Computed values

r²SCAN+rVV10 run on FeBi2F8 (C2/m, No. 12) finished: highest spin magnetic moment among all atomic sites = 3.558 Bohr magnetons
PBEsol run on LaYO3 (P-6m2, No. 187), neutral vacant Y site, 45-atom supercell, referenced to the pure elements finished: ΔEf = 11.86 eV
rev-vdW-DF2 run on W4S6TeSe (Pm, No. 6) finished: bulk modulus B0 = 55 GPa
PBEsol+DMFT run on Zr2FeSi2 (C2/m, No. 12) finished: largest paramagnetic-state d-shell local moment at long times = 0.273 Bohr magnetons, largest equal-time local magnetic moment of any d shell = 1.722 Bohr magnetons, quasi-particle mass in units of the bare band mass = 1.208
LDA run on TaIr2Ga (I4/mmm, No. 139) (remark: doubtful: it includes the strain energy of another functional's geometry) finished: E_f = -0.56 eV per atom
HSE06 run on ScBi3Se4TeS (Cm) finished: calculated band gap = 1.30 eV
HSE06 run on Ti3Ta2NbRu6 (P-3m1) finished: density of states within about 0.4 eV of the Fermi energy = 0.723 states/eV per atom
r2SCAN run on V3Se4 (C2/m, No. 12), (010) facet, t_film = 8.3 Å (remark: not the ground state; doubtful: so small a gap may close between the k-points) finished: calculated band gap = 0.05 eV
r2SCAN run on CaRuGa2 (Pnma, No. 62), (100) facet, t_film = 3.7 Å finished: workfunction = 3.88 eV
HSE06 run on La3Ir4P4 (Immm) finished: density of states within about 0.4 eV of the Fermi energy = 0.253 states/eV per atom
HSE06 run on SrNiSi3 (I4mm, No. 107), (100) facet, t_film = 10.4 Å finished: workfunction = 3.73 eV
PBEsol+DMFT run on Ba2LaFe3O9 (P-3m1, No. 164), neutral vacant Fe site (site 1 of 2), 45 atoms/cell finished: largest paramagnetic-state d-shell local moment at long times = 3.970 Bohr magnetons, largest equal-time local magnetic moment of any d shell = 4.101 Bohr magnetons
SOGGA run on TiAu, (100) film, about 14 Å thick, with Ag for the outermost Au finished: net magnetization = 0.38 Bohr magnetons per atom
PBEsol run on Cd2MgZn5Te8 (Cm, No. 8) finished: electron effective mass m* = 0.08 m₀
HSE06 run on Hg3Zn2Te5 (Imm2, No. 44), (100) facet, t_film = 4.5 Å finished: calculated band gap = 2.36 eV
SCAN+rVV10 run on AlB2 (P6/mmm), (10-11) surface, 18.3 Å film finished: density of states within about 0.2 eV of the Fermi energy = 0.097 states/eV per atom
MS-B86bl run on t-LaVO4, Ru substituting for vanadium, 1-in-6 replacement finished: net μ_spin per cell = 1 Bohr magnetons, highest spin magnetic moment among all atomic sites = 0.612 Bohr magnetons
LDA run on ZrCuSiP (P4/nmm, No. 129), neutral P-on-Si antisite, 32-atom supercell, referenced to the pure elements (remark: doubtful: it includes the strain energy of another functional's geometry) finished: ΔEf = -0.35 eV
PBEsol run on V3Cr5C4O4 (Cm, No. 8) (remark: doubtful: the cells may be in different spin or electronic states, so their differences needn't come from the stated change) finished: mean atomic volume = 8.9 Å^3/atom
LDA run on RbCrVCl6 (P312, No. 149), (11-20) facet, t_film = 6.2 Å finished: EA = 5.11 eV
MS-PBEl run on MnFeAs (F-43m, No. 216), (110) facet, t_film = 9.6 Å (remark: doubtful) finished: density of states within about 0.2 eV of the Fermi energy = 0.567 states/eV per atom, spin polarisation near the Fermi level = 84.98 %, highest spin magnetic moment among all atomic sites = 3.482 Bohr magnetons
TASK run on Cd2Hg2ZnS5 (I-4m2, No. 119), As substituting for S (next to 2 Hg and 2 Zn), 20% As doping (remark: doubtful) finished: net μ_spin per cell = 0.333 Bohr magnetons, highest spin magnetic moment among all atomic sites = 0.144 Bohr magnetons
PBEsol run on La2Cu2O5 (Pbam, No. 55), Ca substituting for La, 1-in-8 replacement finished: ΔE_sub = 1.90 eV
HISS run on ZrNbMo2Cr4C4 (I4mm, No. 107) finished: density of states within about 0.4 eV of the Fermi energy = 0.427 states/eV per atom
r2SCAN run on AlIn3Cu2 (Fmm2, No. 42) finished: avg. distance from In to its 15 NNs = 3.158 Å
r2SCAN run on SiO2 (I-42d, No. 122), Sb substituting for Si, 1-in-16 replacement finished: cell parameter a = 4.988 Å, unit-cell parameter c = 7.372 Å, average distance from the impurity site to the 4 nearest atoms = 1.982 Å, relative change in volume per atom = 2.403 %
HSE06 run on ScRu4Sn3 (I4/mmm, No. 139), (100) facet, t_film = 6.7 Å finished: calculated band gap = 0.00 eV
HSE06 run on InAl3As2Sb2 (R3m, No. 160), (11-20) facet, t_film = 4.3 Å finished: surface energy γ = 0.49 J/m²
PBEsol run on LaInAl (P-6m2, No. 187), (11-20) facet, t_film = 7.1 Å finished: density of states within about 0.2 eV of the Fermi energy = 0.890 states/eV per atom
HSE06+D3 run on Ge6As4SbP (Cm, No. 8) finished: avg. distance from P to its 3 NNs = 2.359 Å, avg. distance from Sb to its 3 NNs = 2.619 Å
HSE06 run on Zr4BN2 (P21/m), neutral N interstitial, 28-atom cell finished: density of states within about 0.4 eV of the Fermi energy = 0.275 states/eV per atom
PBEsol run on 24R-SiC (R3m), W substituting for Si (site 4 of 8), 4.17% W finished: net μ_spin per cell = 2 Bohr magnetons, highest spin magnetic moment among all atomic sites = 0.730 Bohr magnetons